The (112) surface of BaAu3Si [I4mm] was studied in DFT-r2SCAN, where its r²SCAN adsorption energy E_ads of molecularly adsorbed H2O equals -0.76 eV.
A (001)-oriented surface of Hf2S [C2/m, No. 12] was studied in DFT-r2SCAN, where its r²SCAN adsorption energy E_ads of molecularly adsorbed H2O equals -0.82 eV.
Within DFT-r2SCAN, a (100)-oriented surface of Bi2O2Te [I4/mmm, No. 139] is found to have a r²SCAN adsorption energy E_ads of molecularly adsorbed H2O of -0.59 eV.
Within DFT-r2SCAN, the (011) surface of Pr5CoSb2 [Pnma] is found to have a r²SCAN adsorption energy E_ads of molecularly adsorbed H2O of -0.85 eV.